According to r2SCAN meta-GGA, RaSrBiSbO6 (No. 216) has a me* of 0.33 m_e.
At the BEEF-vdW level, Ta2Al3 (C2/m) (remark: doubtful: it includes the strain energy of another functional's geometry) shows an enthalpy of formation of -0.23 eV atom⁻¹. In experiments on Ta2Al3 (phase not stated), the formation enthalpy is -94.6 kJ/mol, or -0.196 eV/atom (298 K, Knudsen effusion mass spectrometry).